{"compound": "bare Cu(111)", "system": "surface Cu atom (bonded to 9 Cu, and to Cl of the adsorbate; level with the adsorbate-free surface's top heavy atom; one of 3 alike) beside reacted ZnCl2 (split into ClZn (on Cu) and Cl (on Cu)), coverage 1.14 per nm²", "method": "PBEsol ΔSCF on r2SCAN+rVV10 geometries", "remark": "its lab check passed, but had no case like this; other products may be lower", "copper 2p3/2 electron binding energy below the Fermi level after calibration against a single experimental peak [eV]": 932.57, "E_B(Cu 2p3/2) − E_B(substrate Cu 2p3/2) [eV]": -0.24}